Compound & Space group & Method & Result \\
\hline
C₃₈H₃₄Br₂P₂Pd & No. 2 & r2SCAN + spin-orbit coupling & valence-band spin splitting 0.00 meV; valence-band spin-splitting coefficient α 0.00 eV Å; conduction-band spin splitting Δ_c 0.00 meV; conduction band spin splitting parameter α_c 0.00 eV Å \\
Br2 Cl12 Sr7 & No. 174 & DFT-r2SCAN & r2SCAN band gap before spin-orbit correction 5.50 eV \\
P3 Se1 Te3 Y8 & No. 166 & r2SCAN+rVV10 & ω_p 2.30 eV; RMS Fermi velocity 3.67 ×10⁵ m/s; ρ_0λ product 39.0 ×10⁻¹⁶ Ω m²; minimum unscreened plasma frequency 1.56 eV; plasma frequency along the direction where it is highest 2.59 eV; ρλ along the most favorable axis 31.6 ×10⁻¹⁶ Ω m² \\
Ge1 Mn1 Se3 Tl1 & No. 11 & r2SCAN+rVV10 & volume 25.5 A^3/atom \\
SrTi8S16 & P-3m1 & r2SCAN+rVV10 & position of the reflectivity dip 400 nm; reflectance at the dip minimum 21 % \\
Ca1 O20 P7 Y1 & No. 15 & DFT-r2SCAN & Pugh ratio (K/G) 1.42; longitudinal sound velocity 5.76 km/s; S-wave velocity V_S 3.48 km/s; mean acoustic wave velocity 3.84 km/s; θ_D 463 K; amorphous limit of the lattice thermal conductivity 1.2 W/(m·K) \\
Bi1 F3 N2 & No. 11 & r2SCAN shifted to the HSE06 gap + spin-orbit coupling & energy at which direct absorption first reaches 1 per micrometre 5.76 eV; calculated absorption threshold measured from the band-gap energy 0.07 eV; energy at which direct absorption first reaches 10 per micrometre 5.76 eV; absorption coefficient at 589 nm from direct transitions 0.00 per μm; η_max of an ideal 0.5 μm thick solar cell (direct transitions only) 0.0 % \\
Co1 Mg2 Ru1 Sb2 & No. 72 & DFT-r2SCAN & Co–Sb nearest-neighbor distance 2.60 angstrom; Ru–Sb nearest-neighbor distance 2.67 angstrom; Mg–Ru nearest-neighbor distance 2.75 angstrom \\
Nb1 Ni2 S3 & No. 11 & r2SCAN+rVV10 & Ni 3d contribution to N(E_F) in states per eV per Ni atom 0.81; Nb 4d contribution to N(E_F) in states per eV per Nb atom 0.41; S 3p contribution to N(E_F) in states per eV per S atom 0.32 \\
Fe1 Sc3 & No. 71 & DFT-r2SCAN & Sc 3d contribution to N(E_F) in states per eV per Sc atom 0.68; Fe 3d contribution to N(E_F) in states per eV per Fe atom 0.59 \\
indium tellurate & No. 136 & DFT-r2SCAN & occupation n_5p per Te atom 1.2; occupied Te 5p band centre relative to the VBM -5.40 eV; occupation n_2p per O atom 5.0; occupied O 2p band centre relative to the VBM -2.45 eV \\
Nb1 Rh5 Zn4 & No. 123 & DFT-r2SCAN & ΔE_f -0.47 eV atom⁻¹ \\
ordered Zr₀.₅Ti₀.₅Ni & No. 11 & DFT-r2SCAN & DOS at E_F 0.61 per eV per atom \\
Br7 Cs3 Sn1 & No. 127 & r2SCAN+rVV10 & distance to the convex hull 54 meV atom⁻¹; crystal binding energy relative to isolated atoms 2.98 eV atom⁻¹; calculated density 4.24 g/cm³; E_form (SOC) -1.511 eV atom⁻¹ \\
Li3MnO2F2 & Cmmm & r2SCAN+U shifted to the HSE06 gap & RI at 589 nm (along a) 1.78; n_b(589 nm) 1.57; RI at 589 nm (along c) 1.89 \\
cubic Sr2Si & Fm-3m & DFT-r2SCAN & average Sr Bader charge 1.30 e; average Si Bader charge -2.60 e \\
LaRhAs & P63/mmc & DFT-r2SCAN & La 5d contribution to N(E_F) in states per eV per La atom 0.46; La 4f contribution to N(E_F) in states per eV per La atom 0.12; Rh 4d contribution to N(E_F) in states per eV per Rh atom 1.36; As 4s contribution to N(E_F) in states per eV per As atom 0.020; As 4p contribution to N(E_F) in states per eV per As atom 0.83 \\
Br6 I2 Pd1 Rb1 & No. 1 & r2SCAN+rVV10 & occupation n_4p per Br atom 5.3; occupied Br 4p band centre relative to the VBM -2.39 eV \\
Au1 La1 Zn1 & No. 194 & DFT-r2SCAN & absolute value of the nuclear quadrupole coupling constant of zinc 31.1 MHz; highest NQR transition frequency for Zn 9.34 MHz \\
Ag2 Cl6 Pb1 Sr1 & No. 148 & r2SCAN+rVV10 & calculated smallest direct gap 3.89 eV; calculated electronic band gap E_g with SOC included 3.13 eV \\
C18H26N4O12Zn & P-1 & r2SCAN+rVV10 & average N Bader charge -1.24 e; average H Bader charge 0.33 e; average Zn Bader charge 1.38 e; average C Bader charge 0.57 e; average O Bader charge -1.27 e \\
C₁₃H₁₅Cl₂NO₂ & No. 2 & r2SCAN+rVV10 & volume 10.0 A^3/atom \\
Cu2 Ru1 Sc3 & No. 123 & DFT-r2SCAN & ħω_p (intraband, unscreened) 5.32 eV; minimum principal-axis bare plasma energy ħω_p,min 5.11 eV; first (lowest) plasmon energy 12.83 eV; solar energy absorption of an opaque layer 43 %; visible light transmittance of a 10 nm film 32 %; hyperbolic bandwidth 0.00 eV \\
Ca2 Rh2 Zn3 & No. 12 & DFT-r2SCAN & ratio of absorption cross-section to particle volume for a small sphere suspended in water at wavelengths of 400 to 700 nm 23 μm²/μm³; ratio of absorption cross-section to particle volume for a small sphere suspended in water at wavelengths of 700 to 1350 nm 7.0 μm²/μm³ \\